r2SCAN gives AgC3N5O5 (space group P2_1/c) a STH level depth of 1.01 eV and a self-trapping energy for holes of 0.427 eV.